## SnSi6C2Ge5 (R3m), Ga substituting for Si (site 5 of 6), 1 in 18
DFT-r2SCAN results
lattice parameter along the a axis: 3.757 Å
c lattice constant: 65.10 Å
average distance from the dopant site to its 4 nearest neighbors: 2.380 Å
change in average atomic volume: 0.129 %

## GaBa6Sb2 (P31m)
DFT-r2SCAN results
lattice parameter along the a axis: 9.132 Å
c lattice constant: 5.269 Å

## Pb3Zr5Se (P6_3/mcm), tellurium atom occupying a selenium lattice site (TeSe), 1 of 4 replaced
DFT-r2SCAN results
lattice parameter along the a axis: 8.739 Å
c lattice constant: 6.156 Å
average distance from the dopant site to its 8 nearest neighbors: 2.924 Å
change in average atomic volume: 1.173 %

## V5K3O14 (P31m), sulfur atom occupying an oxygen lattice site (S_O) (site 1 of 4), 1 of 28 replaced
DFT-r2SCAN results
lattice parameter along the a axis: 8.650 Å
c lattice constant: 5.269 Å
⟨dNN⟩ at the dopant site: 2.078 Å
change in average atomic volume: 4.183 %

## Al3In5Sb8 (Amm2), arsenic atom occupying an antimony lattice site (AsSb) (site 4 of 6), 1 of 16 replaced
DFT-r2SCAN results
lattice parameter along the a axis: 4.515 Å
b: 9.020 Å
c lattice constant: 25.51 Å
average distance from the dopant site to its 4 nearest neighbors: 2.606 Å
change in average atomic volume: -1.355 %

## RuCuAl4, (100) film, about 12 Å thick
DFT-PBEsol results
lattice parameter along the a axis: 5.157 Å
b: 5.938 Å
mean NN distance: 2.495 Å
thickness between the outermost atoms: 10.24 Å

## BaBS3 (P1), strontium atom occupying a barium lattice site (SrBa) (10-fold site), 1 of 6 replaced
DFT-r2SCAN results
lattice parameter along the a axis: 4.387 Å
b: 6.717 Å
c lattice constant: 9.366 Å
average distance from the dopant site to its 10 nearest neighbors: 3.218 Å
change in average atomic volume: -1.719 %

## Ni3Co5 (I-4m2), aluminum atom occupying a cobalt lattice site (AlCo) (next to 6 Co and 6 Ni), 1 of 20 replaced
DFT-PBEsol results
lattice parameter along the a axis: 3.480 Å
c lattice constant: 13.82 Å
average distance from the dopant site to its 12 nearest neighbors: 2.489 Å
change in average atomic volume: 0.569 %

## AlLa (Cmcm), cadmium atom occupying an aluminum lattice site (CdAl) (10-fold site), 1 of 16 replaced
DFT-r2SCAN results
lattice parameter along the a axis: 9.485 Å
b: 7.799 Å
c lattice constant: 5.781 Å
average distance from the dopant site to its 2 nearest neighbors: 2.831 Å
change in average atomic volume: 0.558 %

## Pt3Co7Fe4 (P4mm)
DFT-r2SCAN results
lattice parameter along the a axis: 2.806 Å
c lattice constant: 21.71 Å

## FeCo2Ni (P4/mmm), Cr substituting for Fe, 1 in 8
DFT-PBEsol results
remark: doubtful
lattice parameter along the a axis: 3.478 Å
c lattice constant: 3.481 Å
average distance from the dopant site to its 12 nearest neighbors: 2.446 Å
change in average atomic volume: -0.466 %

## Cd6SSe2Te3 (Cm), antimony atom occupying a tellurium lattice site (SbTe) (site 2 of 3), dopant: Sb, 11.1%
DFT-r2SCAN results
lattice parameter along the a axis: 16.61 Å
b: 4.373 Å
c lattice constant: 10.69 Å
average distance from the dopant site to its 4 nearest neighbors: 2.761 Å
change in average atomic volume: -0.294 %

## Ga6PdRu5 (C2/m)
DFT-r2SCAN results
lattice parameter along the a axis: 7.369 Å
b: 12.74 Å
c lattice constant: 4.248 Å

## InZnAuSc (F-43m), gallium atom occupying a zinc lattice site (GaZn), 1 of 8 replaced
DFT-r2SCAN results
lattice parameter along the a axis: 6.679 Å
average distance from the dopant site to its 8 nearest neighbors: 2.902 Å
change in average atomic volume: 0.581 %

## AlCo2U2 (P4/mbm)
DFT-PBEsol results
lattice parameter along the a axis: 6.999 Å
c lattice constant: 3.338 Å
ρ: 12.61 g cm⁻³
mean NN distance: 2.562 Å
smallest interatomic separation: 2.524 Å
measured: a = 7.091, c = 3.461 Å (U3Si2 type), density = 11.85 g/cm³ (U3Si2 type, X-ray density)

## HfSnSe4 (P-3m1), Ga substituting for Sn, 1 in 6
r2SCAN+D3(BJ) results
lattice parameter along the a axis: 3.762 Å
c lattice constant: 24.77 Å
average distance from the dopant site to its 6 nearest neighbors: 2.614 Å
change in average atomic volume: -1.668 %

## Cd5ZnSe4Te2 (P3m1), Cl substituting for Se (site 2 of 4), 1 in 16
DFT-r2SCAN results
lattice parameter along the a axis: 4.433 Å
c lattice constant: 21.47 Å
average distance from the dopant site to its 4 nearest neighbors: 3.105 Å
change in average atomic volume: 1.931 %

## Sr2Rh3AgSb4 (P-4m2), Ru substituting for Rh (4-fold site), 8.33% Ru
DFT-r2SCAN results
lattice parameter along the a axis: 4.654 Å
c lattice constant: 10.58 Å
average distance from the dopant site to its 4 nearest neighbors: 2.708 Å
change in average atomic volume: -0.015 %

## CrTi3Cu2S8 (R-3m)
DFT-r2SCAN results
remark: not the ground state
lattice parameter along the a axis: 7.007 Å
c lattice constant: 17.42 Å

## Ti3CN2 (P2_1/m)
DFT-r2SCAN results
lattice parameter along the a axis: 4.256 Å
b: 4.256 Å
c lattice constant: 6.757 Å

## SnPbAg2Cl6 (R3)
DFT-r2SCAN results
lattice parameter along the a axis: 7.270 Å
c lattice constant: 18.35 Å

## InNiRh2B (P4/mmm)
DFT-r2SCAN results
lattice parameter along the a axis: 4.109 Å
c lattice constant: 3.887 Å

## Ni6FeGe (P4/mmm), cobalt atom occupying an iron lattice site (CoFe), 1 of 4 replaced
DFT-r2SCAN results
lattice parameter along the a axis: 3.529 Å
c lattice constant: 7.037 Å
average distance from the dopant site to its 12 nearest neighbors: 2.472 Å
change in average atomic volume: -0.216 %

## L12 GaFe3, beryllium atom occupying an iron lattice site (BeFe), dopant: Be, 16.7%
DFT-PBEsol results
lattice parameter along the a axis: 3.552 Å
average distance from the dopant site to its 12 nearest neighbors: 2.512 Å
change in average atomic volume: -3.780 %